Calculations on the reaction Mo(CO)5* + H2 → Mo(CO)5(H2) (which leaves the surface) on amorphous MoO3 with 4.1 OH per nm² (a model of molybdenum's native oxide), carrying the product of Mo(CO)6 → Mo(CO)5* + CO (1.46 nm² cell, gas at 10 Pa) with transition-state theory on optB88-vdW//r2SCAN+rVV10 (remark: not checked against measurements; from a constrained structure, not a true saddle; one patch of a glass that a learned potential made; the precursor's own reaction is doubtful; with estimated vibrations) yield a log10 of the net rate per site in s⁻¹, ignoring competing reactions (150 °C) of -4.2, a log10 of the net rate per site in s⁻¹, ignoring competing reactions (250 °C) of -2.6, a log10 of the net rate per site in s⁻¹, ignoring competing reactions (350 °C) of -1.5 and a log10 of the net rate per site in s⁻¹, ignoring competing reactions (450 °C) of -0.7. Calculations on the reaction [C2H3O2]* + Ru(C6H6)(chd) → [C2H3O2]Ru(C6H6)* + chd (Ru(C6H6)(chd) = (benzene)(1,3-cyclohexadiene)ruthenium) at a full inhibitor layer of acetic acid (bound by AcOH → C2H3O2* + ½ H2; 7.6 per nm²) on bare (0001) face of ruthenium (1.57 nm² cell, gas at 10 Pa) with transition-state theory on optB88-vdW//r2SCAN+rVV10 (remark: not checked against measurements; from a constrained structure, not a true saddle; the true top may be higher; with estimated vibrations) yield a log10 of the net rate per site in s⁻¹, ignoring competing reactions (150 °C) of -30.2, a log10 of the net rate per site in s⁻¹, ignoring competing reactions (250 °C) of -24.2 and a log10 of the net rate per site in s⁻¹, ignoring competing reactions (350 °C) of -20.1. Calculations on the reaction NH2* + aniline → NHPh* + NH3 on amorphous Si3N4 with 4.3×10¹⁴ cm⁻² NH2 and 4.3×10¹⁴ cm⁻² NH (1.16 nm² cell, gas at 10 Pa) with transition-state theory on optB88-vdW//r2SCAN+rVV10 (remark: r2SCAN+rVV10 missed its lab check on sticking probabilities; its edge-sharing tetrahedra may be unusually reactive; one patch of a glass that a learned potential made; the adsorbed and transition states count from slightly different forms of the surface; the slab has a lower form; with estimated vibrations) yield a log10 of the net rate per site in s⁻¹, ignoring competing reactions (150 °C) of -11.3, a log10 of the net rate per site in s⁻¹, ignoring competing reactions (250 °C) of -9.4, a log10 of the net rate per site in s⁻¹, ignoring competing reactions (350 °C) of -8.1 and a log10 of the net rate per site in s⁻¹, ignoring competing reactions (450 °C) of -7.2. Calculations on the reaction Hf(NMe2)4 → C8H23HfN4* + H* (by C-H scission; Hf(NMe2)4 = tetrakis(dimethylamido)hafnium) on OH-terminated disordered RuO2 layer on Ru(0001) at 3.8 OH/nm², modelling native ruthenium oxide (1.57 nm² cell, gas at 10 Pa) with transition-state theory on optB88-vdW//r2SCAN+rVV10 (remark: r2SCAN+rVV10 missed its lab check on sticking probabilities; a structure isn't fully relaxed; includes a change of the surface's moments; includes a rearrangement of the surface; its electronic state is in doubt; one patch of a glass that a learned potential made; other bonds change too; the product can fall back, so it assumes a further step that takes 1 s; with estimated vibrations) yield a log10 of the net rate per site in s⁻¹, ignoring competing reactions (150 °C) of -2.0, a log10 of the net rate per site in s⁻¹, ignoring competing reactions (250 °C) of -1.5, a log10 of the net rate per site in s⁻¹, ignoring competing reactions (350 °C) of -1.2 and a log10 of the net rate per site in s⁻¹, ignoring competing reactions (450 °C) of -1.0. With transition-state theory on HSE06-D3(BJ)//r2SCAN+rVV10, we obtain for the reaction O-H* + HfCl4 → O-HfCl3* + HCl at a full inhibitor layer of acetylacetone (enol) (bound by Hacac + OH* → C5H7O2* + H2O; 3.1 per nm²), less one molecule per cell, on a-Ta2O5 with a surface OH coverage of 4.7 per nm² (1.27 nm² cell, gas at 10 Pa) (remark: not checked against measurements; from a constrained structure, not a true saddle; one patch of a glass that a learned potential made; the slab has a lower form; with estimated vibrations) a log10 of the net rate per site in s⁻¹, ignoring competing reactions (150 °C) of 2.8, a log10 of the net rate per site in s⁻¹, ignoring competing reactions (250 °C) of 4.0 and a log10 of the net rate per site in s⁻¹, ignoring competing reactions (350 °C) of 4.1. With transition-state theory on rev-vdW-DF2//r2SCAN+rVV10, we obtain for the reaction C4H10O3P* + H* → BuPO3H2 at a full inhibitor layer of butylphosphonic acid (bound by BuPO3H2 + OH* → PC4H10O3* + H2O; 3.3 per nm²) on a-HfO2 with a surface OH coverage of 6.7 per nm² (1.19 nm² cell) (remark: r2SCAN+rVV10 missed its lab check on layers' densities and losses; an unconfirmed saddle; one patch of a glass that a learned potential made; other bonds change too; the loss may only thin the layer; with estimated vibrations) a log10 of the net rate per site in s⁻¹, ignoring competing reactions (150 °C) of -20.0, a log10 of the net rate per site in s⁻¹, ignoring competing reactions (250 °C) of -12.1, a log10 of the net rate per site in s⁻¹, ignoring competing reactions (350 °C) of -6.8 and a log10 of the net rate per site in s⁻¹, ignoring competing reactions (450 °C) of -2.9. With transition-state theory on optB88-vdW//r2SCAN+rVV10, we obtain for the reaction O-H* + Ru(tmm)(CO)3 → O-Ru(CO)3(tmm·H)* (Ru(tmm)(CO)3 = tricarbonyl(trimethylenemethane)ruthenium) on 4H-SiC(0001), with one OH on each top Si atom (0.98 nm² cell, gas at 10 Pa) (remark: r2SCAN+rVV10 missed its lab check on sticking probabilities; on the hexagonally stacked one of this polytype's two terraces; the product can fall back, so it assumes a further step that takes 1 s; with estimated vibrations) a log10 of the net rate per site in s⁻¹, ignoring competing reactions (150 °C) of -18.9, a log10 of the net rate per site in s⁻¹, ignoring competing reactions (250 °C) of -17.7, a log10 of the net rate per site in s⁻¹, ignoring competing reactions (350 °C) of -16.9 and a log10 of the net rate per site in s⁻¹, ignoring competing reactions (450 °C) of -16.4. Calculations on the reaction Ru(dmbd)(CO)3 → Ru(dmbd)(CO)2* + CO* (Ru(dmbd)(CO)3 = tricarbonyl(2,3-dimethylbutadiene)ruthenium) at a full inhibitor layer of acetylacetone (enol) (bound by Hacac → C5H7O2* + ½ H2; 2.7 per nm²) on bare (111) face of copper (1.48 nm² cell, gas at 10 Pa) with transition-state theory on rev-vdW-DF2//r2SCAN+rVV10 (remark: not checked against measurements; the inhibitors move aside, over an unknown barrier; the product can fall back, so it assumes a further step that takes 1 s; with estimated vibrations) yield a log10 of the net rate per site in s⁻¹, ignoring competing reactions (150 °C) of -27.5, a log10 of the net rate per site in s⁻¹, ignoring competing reactions (250 °C) of -25.4 and a log10 of the net rate per site in s⁻¹, ignoring competing reactions (350 °C) of -24.0. Calculations on the reaction C2H5O* + H2O → EtOH + OH* at a full inhibitor layer of ethanol (bound by EtOH + OH* → C2H5O* + H2O; 5.4 per nm²) on a-Al2O3 with a surface OH coverage of 7.2 per nm² (1.11 nm² cell, gas at 10 Pa) with transition-state theory on rev-vdW-DF2//r2SCAN+rVV10 (remark: r2SCAN+rVV10 missed its lab check on layers' densities and losses; one patch of a glass that a learned potential made; the loss may only thin the layer; the reference surface relaxed to a lower form; the slab has a lower form) yield a log10 of the net rate per site in s⁻¹, ignoring competing reactions (150 °C) of 0.0, a log10 of the net rate per site in s⁻¹, ignoring competing reactions (250 °C) of 0.1, a log10 of the net rate per site in s⁻¹, ignoring competing reactions (350 °C) of 0.2 and a log10 of the net rate per site in s⁻¹, ignoring competing reactions (450 °C) of 0.3. With transition-state theory on HSE06-D3(BJ)//r2SCAN+rVV10, we obtain for the reaction O-H* + HfCp(NMe2)3 → O-Hf(C5H5)(NMe2)2* + HNMe2 (HfCp(NMe2)3 = (cyclopentadienyl)tris(dimethylamido)hafnium) at a full inhibitor layer of 1,3-dimethylimidazol-2-ylidene (bound by IMe + H* → C5H9N2*; 0.7 per nm²) on a-SiO2 with a surface OH coverage of 4.1 per nm² (1.45 nm² cell, gas at 10 Pa) (remark: not checked against measurements; an unconfirmed saddle; one patch of a glass that a learned potential made; the separated products may be too high; the slab has a lower form; with estimated vibrations) a log10 of the net rate per site in s⁻¹, ignoring competing reactions (150 °C) of 4.1, a log10 of the net rate per site in s⁻¹, ignoring competing reactions (250 °C) of 4.1 and a log10 of the net rate per site in s⁻¹, ignoring competing reactions (350 °C) of 4.0. Calculations on the reaction Si-H* + MoCl5 → Si-MoCl4* + HCl at a full inhibitor layer of butylphosphonic acid (bound by BuPO3H2 + H* → PC4H10O3* + H2; 5.1 per nm²) on Si(100)-(2×1):H with one H per dimer atom (1.18 nm² cell, gas at 10 Pa) with transition-state theory on r2SCAN+rVV10 (remark: not checked against measurements; a surface atom is drawn up, over an unknown barrier; from a constrained structure, not a true saddle; its electronic state is in doubt; other bonds change too; the final products' energy is unknown; with estimated vibrations) yield a log10 of the net rate per site in s⁻¹, ignoring competing reactions (250 °C) of -33.4, a log10 of the net rate per site in s⁻¹, ignoring competing reactions (400 °C) of -25.9 and a log10 of the net rate per site in s⁻¹, ignoring competing reactions (550 °C) of -21.2. Calculations on the reaction [C5H7O2]* + Hf(NMe2)4 → NMe2* + [C5H7O2]Hf(NMe2)3* (Hf(NMe2)4 = tetrakis(dimethylamido)hafnium) at a full inhibitor layer of acetylacetone (enol) (bound by Hacac + OH* → C5H7O2* + H2O; 3.0 per nm²) on monoclinic ZrO2(-111), hydroxylated (4.5 bridging OH per nm²) (1.33 nm² cell, gas at 10 Pa) with transition-state theory on HSE06-D3(BJ)//r2SCAN+rVV10 (remark: not checked against measurements; from a constrained structure, not a true saddle; the final products' energy is unknown; with estimated vibrations) yield a log10 of the net rate per site in s⁻¹, ignoring competing reactions (150 °C) of -51.1, a log10 of the net rate per site in s⁻¹, ignoring competing reactions (250 °C) of -42.9 and a log10 of the net rate per site in s⁻¹, ignoring competing reactions (350 °C) of -37.3. With transition-state theory on r2SCAN+rVV10, we obtain for the reaction [C8H19O3P]* + Mo(CO)6 → [C8H19O3P]Mo(CO)5* + CO at a full inhibitor layer of octylphosphonic acid (bound by OctPO3H2 → PC8H18O3* + ½ H2; 5.4 per nm²) on bare (110) face of tungsten (1.48 nm² cell, gas at 10 Pa) (remark: not checked against measurements; from a constrained structure, not a true saddle; the final products' energy is unknown; with estimated vibrations) a log10 of the net rate per site in s⁻¹, ignoring competing reactions (150 °C) of -80.2, a log10 of the net rate per site in s⁻¹, ignoring competing reactions (250 °C) of -65.4 and a log10 of the net rate per site in s⁻¹, ignoring competing reactions (350 °C) of -55.2. Calculations on the reaction N-H* + Ru(PhEt)(Et-chd) → N-Ru(PhEt)(Et-chd·H)* (Ru(PhEt)(Et-chd) = (1-ethyl-1,4-cyclohexadiene)(ethylbenzene)ruthenium) on AlN(0001), with NH2 on three in four of the top Al atoms and NH3 on the rest (1.00 nm² cell, gas at 10 Pa) with transition-state theory on optB88-vdW//r2SCAN+rVV10 (remark: r2SCAN+rVV10 missed its lab check on sticking probabilities; a lower path may exist; crowded by its periodic images; includes a surface proton's move; the polar slab has an unscreened field; the product can fall back, so it assumes a further step that takes 1 s; with estimated vibrations) yield a log10 of the net rate per site in s⁻¹, ignoring competing reactions (150 °C) of -34.0, a log10 of the net rate per site in s⁻¹, ignoring competing reactions (250 °C) of -30.7, a log10 of the net rate per site in s⁻¹, ignoring competing reactions (350 °C) of -28.5 and a log10 of the net rate per site in s⁻¹, ignoring competing reactions (450 °C) of -26.9. Calculations on the reaction [C2H3O2]* + Hf(NMe2)4 → NMe2* + [C2H3O2]Hf(NMe2)3* (Hf(NMe2)4 = tetrakis(dimethylamido)hafnium) at a full inhibitor layer of acetic acid (bound by AcOH + OH* → C2H3O2* + H2O; 4.1 per nm²) on a-TiO2 with a surface OH coverage of 4.1 per nm² (1.46 nm² cell, gas at 10 Pa) with transition-state theory on r2SCAN+rVV10 (remark: not checked against measurements; a higher saddle may lie on the way; an unconfirmed saddle; in the adsorbed product the ligand only bridges to the surface; one patch of a glass that a learned potential made; the product can fall back, so it assumes a further step that takes 1 s; with estimated vibrations) yield a log10 of the net rate per site in s⁻¹, ignoring competing reactions (150 °C) of -10.5, a log10 of the net rate per site in s⁻¹, ignoring competing reactions (250 °C) of -12.0 and a log10 of the net rate per site in s⁻¹, ignoring competing reactions (350 °C) of -13.0. With transition-state theory on optB88-vdW//r2SCAN+rVV10, we obtain for the reaction Mo(PhEt)2 → C16H19Mo* + H* (by C-H scission, on the surface's metal atoms; Mo(PhEt)2 = bis(ethylbenzene)molybdenum) at a full inhibitor layer of trimethoxy(propyl)silane (bound by Si(nPr)(OMe)3 → SiC5H13O2* + CH3O*; 1.7 per nm²) on pristine TiN(100) (1.78 nm² cell, gas at 10 Pa) (remark: not checked against measurements; an unconfirmed saddle; assumes that the H is carried off; with estimated vibrations) a log10 of the net rate per site in s⁻¹, ignoring competing reactions (150 °C) of -17.2, a log10 of the net rate per site in s⁻¹, ignoring competing reactions (250 °C) of -14.2 and a log10 of the net rate per site in s⁻¹, ignoring competing reactions (350 °C) of -12.2.